Computed values

With r2SCAN-D4//ωB97X-D3(BJ), we obtain for gaseous MoO(NH2)2⁻ (doublet, anion of: diamidooxomolybdenum) an electronic energy of the S = 3/2 state relative to the S = 1/2 state of 0.21 eV.
With HSE06 on r2SCAN geometries, we obtain for a Ga atom (bonded to 5 O; 3.92 Å from the defect) at an O vacancy holding two H (charge 0; as two H on metals; the missing O was bonded to 2 Ga and 1 Zn; nearest metals Ga at 1.9 Å, Ga at 2.0 Å, Zn at 2.2 Å, Ga at 3.1 Å and Ga at 3.2 Å) in amorphous multicomponent oxide with In, Ga and Zn cations in a mole ratio of 1:3:2 (remark: such values missed their lab check; a learned potential made the glass) a ⁷¹Ga C_Q of 11.8 MHz.
With r2SCAN on r2SCAN+rVV10 geometries, we obtain for the reaction B-O + H2O → B-OH + H-O of one molecule with one B-O bond in BPSG (Si28B6P4O75 model, Si:B:P = 14:3:2) (lowest found in a search over such bonds) (remark: the same calculation in r2SCAN+rVV10 missed its lab check on reaction energies; the glass is a bond-switching model) an energy of the product minus that of the free molecule plus the empty glass of -0.73 eV.
Calculations on a free-standing (100) film of 6 cation layers cut from non-polar orthorhombic (Pbcn) ZrO2 (indexed on a 5.0 × 5.6 × 5.2 Å cell, at +1.5% biaxial strain, bare) with r2SCAN+rVV10 (remark: not checked against measurements; the Pbcn crystal isn't quite a minimum; the k-mesh can miss a band edge) yield an EA (bulk band edge, mean of both faces) of 2.79 eV.